DFT results

Compound & Symmetry & System & Functional & Remark & Result \\
\hline
Mo₃NbSe₈ & Imm2 & bismuth substituting for molybdenum (Bi_Mo) (site 2 of 2), 1 in 6 & PBE+D3(BJ) & - & energy of substitution 4.1 eV \\
Al₂TeSe & P6₃mc & antimony substituting for selenium (Sb_Se), 1 in 8 & rev-vdW-DF2 & doubtful: the moment doesn't fit the electron count, so bands are partly filled on this k-mesh & total spin magnetic moment of the cell 0.556 Bohr magnetons; maximum spin magnetic moment on a single atom 0.061 Bohr magnetons \\
LaB₅C (110) & P4mm & 5.9 Å film & r2SCAN+SOC & - & valence band maximum below the vacuum level 4.8 eV \\
Zr₂HfCN₂ & P-3m1 & neutral nitrogen on the carbon site (N_C), 24-atom cell, from the pure elements & DFT (PBEsol) & - & E_form -1.9 eV \\